First-principles data

In-Lu-Zn compound InLuZn [P-62m] | HSE06 hybrid DFT | theoretical band-gap energy 0.00 eV
zirconium platinum phosphide Zr3Pt4P4 [I-42m] | GGA-PBEsol (remark: doubtful) | average high-frequency dielectric constant 18.38 | static refractive index n(0) averaged over directions 4.287
CaBi [P63/mmc], -1.6% biaxial strain in the (0001) plane | HSE06 hybrid DFT (remark: doubtful) | E(ε) − E(0) 5.145 meV/atom
half-Heusler CoNbSb, on the lattice of CoZnSb | PBEsol+SOC | magnetization M 0.00 Bohr magnetons per atom
IrCd2 [Fm-3m] | GGA-PBEsol | formation enthalpy 0.37 eV per atom
Sc-Pt-Cu compound ScPtCu2 [P4/mmm], at 10 GPa | r2SCAN meta-GGA (remark: without LO-TO splitting) | highest Γ-point phonon frequency 277 cm^-1
indium tantalum fluoride InTaF6 [R-3] | GGA-PBEsol | formation enthalpy -2.89 eV per atom
GeBi2Te4 [R-3m], -2.4% uniaxial strain along [1-100] | rVV10 | theoretical E_g (direct) 0.508 eV [measured: unstrained GeBi2Te4 (R-3m): band gap 0.18 eV]
scandium aluminum nitride ScAlN2 [C2/m], -1% uniaxial strain along [100] | TM | E(ε) − E(0) 1.520 meV/atom | uniaxial stress (+ tensile, − compressive) -4.542 GPa
Al-Ga compound Al5Ga [C2] | r2SCAN meta-GGA | volumetric mass density 2.480 g/cm3 | mean distance to the closest neighbouring atom 2.567 Å | a 12.27 Å | lattice constant b 7.074 Å | c lattice constant 7.611 Å | β (conventional cell) 123.9 deg
indium monoselenide [Pnnm] | PET-OMAD-S (machine-learned potential) | compression modulus 30 GPa [measured: InSe (γ, R3m): bulk modulus 24 GPa (single crystal, single-crystal XRD)]
In2Al3As3P2 [R3m], at 3 GPa | r2SCAN meta-GGA | a 4.029 Å | c lattice constant 49.28 Å | volumetric mass density 4.295 g/cm3 | mean distance to the closest neighbouring atom 2.408 Å | shortest bond length from Al to its first coordination sphere 2.330 Å | maximum distance from Al to its first-shell neighbors 2.453 Å
Ta-Cr compound Ta5Cr [C2/m], +2% uniaxial strain along [001] | HSE06 hybrid DFT | DOS near E_F (about ±0.2 eV) 0.826 states/eV per atom | E(ε) − E(0) 3.678 meV/atom | uniaxial stress (+ tensile, − compressive) 3.369 GPa
chalcopyrite zinc silicon nitride, at 4.5 GPa | HSE06 hybrid DFT | theoretical E_g (direct) 4.779 eV
Ni-Cu compound Ni2Cu3 [C2/m] | EAM (force field) | volume per atom 11.5 A^3/atom
Mg2Y6Ga3Si [I4mm] | MACE-MPA-0 (machine-learned potential) | volume per atom 24.2 A^3/atom
silver copper gold arsenide Ag4CuAu3As4 [I-42m] | r2SCAN meta-GGA (remark: without LO-TO splitting) | highest Γ-point phonon frequency 194 cm^-1
Rb2HfCl2Br4 [C2/m] | GGA-PBEsol (remark: without LO-TO splitting) | highest Γ-point phonon frequency 292 cm^-1
Cs3TlIn2O6 [C2/m] | MACE-MPA-0+D3(BJ) (machine-learned potential) | shear modulus (VRH average) 36.81 GPa | aggregate Young's modulus Y (VRH) 95.94 GPa | frequency of the highest optical mode at Γ in the computed cell 412.8 cm^-1 | formation energy referenced to the R-3m phases of CsTlO2 and CsInO2 -6.048 meV/atom | isotropic Poisson ratio (VRH) 0.303 | isotropic aggregate V_P 4.237 km s⁻¹
CN [Pnnm], -0.5% uniaxial strain along [010] | WC | theoretical band-gap energy 3.96 eV
Al3BP4 [Amm2] | r2SCAN meta-GGA | volumetric mass density 2.450 g/cm3 | mean distance to the closest neighbouring atom 2.187 Å | a 3.700 Å | lattice constant b 7.448 Å | c lattice constant 10.61 Å | avg. NN distance at the Al site (4 neighbors) 2.341 Å
TaMo3Se7Te [P3m1], at 3 GPa | optB86b-vdW | DOS near E_F (about ±0.4 eV) 0.237 states/eV per atom
Al2AsPSe6Te2 [P1] | HLE16 | m_e* 1.33 mₑ
Rh-Ru-Al compound RhRu2Al3 [P4/mmm] | HSE06 hybrid DFT (remark: doubtful: it includes the strain energy of another functional's geometry) | formation enthalpy -1.04 eV per atom
MgBiSbF8 [Cm] | DD-RSH-CAM | theoretical E_g (direct) 8.262 eV
MgZnSe2 [Pmn21] | GGA-PBEsol | compression modulus 42 GPa
AuTlI2Br2 [C2/c] | rVV10 (remark: doubtful: the gap is so narrow that the bands may be inverted) | m_e* 0.49 mₑ
Y-Au-In-Al compound YAuInAl4 [P4/mmm], on the lattice of YRhInAl4 | HSE06 hybrid DFT | DOS near E_F (about ±0.2 eV) 0.240 states/eV per atom
magnesium gold zinc selenide MgAuZn2Se4 [I-42m], +1.2% biaxial strain in the (001) plane | PET-OMAD-S (machine-learned potential) | volume per atom 23.9 A^3/atom
Pt-Ni compound PtNi5 [P-6m2], +0.75% biaxial strain in the (0001) plane | r2SCAN meta-GGA | volume per atom 11.8 A^3/atom
delafossite silver aluminate [R-3m], -1.5% biaxial strain in the (10-10) plane | r2SCAN meta-GGA | a 2.885 Å | c lattice constant 18.11 Å | volumetric mass density 6.442 g/cm3 | mean distance to the closest neighbouring atom 1.942 Å | shortest bond length from Ag to its first coordination sphere 2.076 Å | maximum distance from Ag to its first-shell neighbors 2.076 Å [measured: unstrained AgAlO2 (R-3m): a = 2.89, c = 18.27 Å]
ScRh2NiB [P4/mmm] | PET-OMat-S (machine-learned potential) | lowest ω_opt(Γ) (< 0 if imaginary) 115.3 cm^-1